Computed values

At the LAK on r2SCAN geometries level, an In atom (bonded to 5 O; to 6 O without the defect; 2.40 Å from the defect) at an O vacancy (charge 0; the missing O was bonded to 2 In and 2 Ga; nearest metals Ga at 1.5 Å, Ga at 1.9 Å, In at 2.4 Å, In at 2.5 Å and Zn at 3.5 Å) in amorphous In-Ga-Zn oxide (In:Ga:Zn = 4:2:3) (remark: such values missed their lab check, which had only other elements; a learned potential made the glass; it may ionize in a larger cell) shows a ¹¹⁵In NMR quadrupolar coupling parameter C_Q of -143 MHz. According to r2SCAN with semicore states, an In atom (bonded to 5 O at 2.07 to 2.33 Å) in amorphous In-Zn oxide (In:Zn = 1:1) (defect-free, quenched sample 3) (remark: such values missed their lab check, which had only other elements; a learned potential made the glass) has a ¹¹⁵In NMR quadrupolar coupling parameter C_Q of 255 MHz. According to r2SCAN with semicore states, an In atom (bonded to 6 O at 2.13 to 2.39 Å) in amorphous In-Ga-Zn oxide (In:Ga:Zn = 2:1:1) (defect-free, quenched sample 2) (remark: such values missed their lab check, which had only other elements; a learned potential made the glass) has a ¹¹⁵In NMR quadrupolar coupling parameter C_Q of 152 MHz. According to LAK on r2SCAN geometries, an In atom (bonded to 6 O at 2.12 to 2.37 Å) in amorphous 2:1:2 indium-gallium-zinc oxide (non-defective cell, melt-quench realization 4) (remark: such values missed their lab check, which had only other elements; a learned potential made the glass) has a ¹¹⁵In NMR quadrupolar coupling parameter C_Q of 249 MHz. At the LAK on r2SCAN geometries level, an In atom (bonded to 6 O; 3.17 Å from the defect) at interstitial H (charge -1; as H on metal; nearest metals Zn at 1.8 Å, In at 2.0 Å, Ga at 2.8 Å, Ga at 3.1 Å and In at 3.2 Å) in amorphous InGaZnO4 (remark: such values missed their lab check, which had only other elements; a learned potential made the glass; usually not the lowest form at this charge) shows a ¹¹⁵In NMR quadrupolar coupling parameter C_Q of -258 MHz. At the HSE06 on r2SCAN geometries level, an In atom (bonded to 5 O at 2.09 to 2.24 Å) in amorphous 2:2:1 indium-gallium-zinc oxide (non-defective cell, melt-quench realization 4) (remark: such values missed their lab check, which had only other elements; a learned potential made the glass) shows a ¹¹⁵In NMR quadrupolar coupling parameter C_Q of 261 MHz. According to r2SCAN, an In atom (bonded to 5 O; 3.89 Å from the defect) at an O vacancy holding one H (charge -1; as H on metal; the missing O was bonded to 4 In; nearest metals In at 2.0 Å, In at 2.1 Å, In at 2.2 Å, In at 2.8 Å and Ga at 3.3 Å) in amorphous In-Ga oxide (In:Ga = 1:2) (remark: such values missed their lab check, which had only other elements; a learned potential made the glass; metals trap two of the electrons, and in HSE06 such forms are almost never as stable as charge +1) has a ¹¹⁵In NMR quadrupolar coupling parameter C_Q of -137 MHz and an asymmetry parameter η of the electric field gradient tensor of 0.56. According to HSE06 on r2SCAN geometries, an In atom (bonded to 5 O; 3.57 Å from the defect) at an O vacancy holding one H (charge -1; as H on metal; the missing O was bonded to 2 Ga and 1 Zn; nearest metals Zn at 1.9 Å, Ga at 2.0 Å, Ga at 2.7 Å, Ga at 3.2 Å and In at 3.4 Å) in amorphous 1:3:2 indium-gallium-zinc oxide (remark: such values missed their lab check, which had only other elements; a learned potential made the glass; metals trap two of the electrons, and in HSE06 such forms are almost never as stable as charge +1) has a ¹¹⁵In NMR quadrupolar coupling parameter C_Q of 189 MHz.